Simulation summary

compound	system	theory	Bader charge of the reacting H atom at the transition state [e]	Bader charge of the reacting Mo atom at the transition state [e]	Bader charge of the reacting N atom at the transition state [e]
wz-CoO(0001) with 5.7 bridging OH nm⁻², as a model of the native oxide on cobalt	reaction O-H* + Mo(NMe2)4 → O-Mo(NMe2)3* + HNMe2 (Mo(NMe2)4 = tetrakis(dimethylamido)molybdenum), surface cell area 1.40 nm²	r2SCAN+rVV10	0.59	2.08	-1.16